Calculated properties

Formula; Symmetry; Method; Remark; Result
monoclinic AuSO2AsF6; P21/c; G0W0 with the Bethe-Salpeter equation (from r²SCAN); -; "calculated E_g^opt (G0W0+BSE) 2.66 eV; G0W0-BSE energy of the first direct exciton 2.68 eV; calculated binding energy of the exciton associated with the optical gap 2.03 eV"
rhombohedral MoBi6O12; R-3; G0W0 with the Bethe-Salpeter equation (from r²SCAN); estimated for the indirect exciton, with the direct one at 2.76 eV; calculated E_g^opt (G0W0+BSE) 2.45 eV